## (N2)_i in amorphous In–Ga–Zn–O (In:Ga:Zn = 5:1:6), relative to gas-phase N2 with the Fermi level at the bottom of the conduction band, in the configuration beside a void that for defect charge 0 is molecular N2, one nitrogen atom bonded to no metal and the other to indium at 2.57 Å
HSE06 (relaxed in HSE06) results
remark: a learned potential made the glass; not checked against measurements; without dispersion; one site in one model
E^f (q = 0): 1.50 eV

## two H trapped at one O vacancy in amorphous In–Ga–O with an In:Ga cation ratio of 3:1
r²SCAN results
remark: a learned potential made the glass; not checked against measurements
spread (1σ) over sites in the reaction energy per H of H2 gas filling the vacancy, with charge 0 empty and 0 filled and the Fermi energy at the CBM: 0.06 eV
spread (1σ) over sites in the reaction energy per H of H2 gas filling the vacancy, with charge +2 empty and 0 filled and the Fermi energy at the CBM: 0.32 eV

## TiN(111) + 1 ML O (next-layer N sites) + 1/3 ML H (on O), reaction O-H* + MoOF4 → O-MoF4(OH)*, supercell area of 0.93 nm²
RPBE//r2SCAN+rVV10 results
remark: r2SCAN+rVV10 missed its lab check on barriers; crowded by its periodic images; the adsorbed molecule is an ion
activation energy from the adsorbed state: 0.67 eV

## a-GaZnO (Ga:Zn = 2:1), Zn atom (bonded to 4 O; 3.58 Å from the defect) at an O vacancy (charge 0; the missing O was bonded to 2 Ga and 2 Zn; nearest metals Ga at 1.4 Å, Ga at 1.6 Å, Zn at 2.1 Å, Zn at 2.6 Å and Ga at 3.4 Å)
HSE06 on r2SCAN geometries results
remark: such values missed their lab check; a learned potential made the glass
⁶⁷Zn C_Q: 29.9 MHz

## gaseous AlMeEt⁻, singlet, anion of: ethyl(methyl)aluminium
ωB97X-D3(BJ) results
Hirshfeld atomic charge of Al: -0.18 e
Hirshfeld charge on the CH₃ ligand: -0.39 e
ethyl ligand charge (Hirshfeld): -0.43 e

## cobalt aluminide (CoAl) [Pm-3m], F trapped at a vacancy of Al, F with 4 Al and 1 Co neighbors, one Co leaving its site to form the antisite Co_Al
r²SCAN results
remark: run without spin, though r2SCAN would give the crystal moments
energy quantum of the softest of the three localised fluorine vibrations with the host held fixed: 14 meV
second-lowest of the three local vibrational mode energies of F (host atoms fixed): 20 meV
ħω_max of the three F modes (fixed host): 38 meV

## gaseous IrCl3Br, name: bromotrichloroiridium
CCSD(T)//ωB97X-D3(BJ) results
remark: not checked against measurements; a ground state's spin is unsure
vertical ionization potential: 10.24 eV
adiabatic ionization potential: 9.15 eV
electron affinity at the fixed neutral geometry: 4.38 eV
adiabatic electron affinity: 4.63 eV

## aqueous cleavage of the Si-H bond of Si(OSiH3)3-H (a cluster model of silicon's native oxide) by water (helped by ethylenediamine), 3 extra explicit H2O, [etchant] = 1 M, associative pathway
ωB97M-V/C-PCM//B3LYP-D4 results
remark: this method missed its lab check; the change with temperature is unreliable
log10 of the reaction rate per bond in 1/s from the Eyring equation at 80 °C with 1 M etchant: 1.3